{"formula": "LiInSnP2S", "sg": "Pca21", "xc": "the Wannier-Mott model (on r²SCAN's masses and permittivity)", "remark": "by the Wannier-Mott model", "calculated Eb of the optical-gap exciton [eV]": 0.04}
{"formula": "lithium indium selenide LiInSe₂", "sg": "R3̄m, No. 166", "xc": "the Wannier-Mott model (on r²SCAN's masses and permittivity)", "remark": "by the Wannier-Mott model", "calculated Eb of the optical-gap exciton [eV]": 0.06}
{"formula": "zinc indium gallium sulfide ZnInGaS₄", "sg": "P2₁/m, No. 11", "xc": "the Wannier-Mott model (on r²SCAN's masses and permittivity)", "remark": "by the Wannier-Mott model", "calculated Eb of the optical-gap exciton [eV]": 0.06}
{"formula": "AgZnGaSe3", "sg": "Cm", "xc": "the Wannier-Mott model (on r²SCAN's masses and permittivity)", "remark": "by the Wannier-Mott model", "calculated Eb of the optical-gap exciton [eV]": 0.02}
{"formula": "LiSnPS", "sg": "Pca2₁, No. 29", "xc": "the Wannier-Mott model (on r²SCAN's masses and permittivity)", "remark": "by the Wannier-Mott model", "calculated Eb of the optical-gap exciton [eV]": 0.07}
{"formula": "Sc₂GeSe₄", "sg": "Fd3̄m, No. 227", "xc": "the Wannier-Mott model (on r²SCAN's masses and permittivity)", "remark": "by the Wannier-Mott model", "calculated Eb of the optical-gap exciton [eV]": 0.02}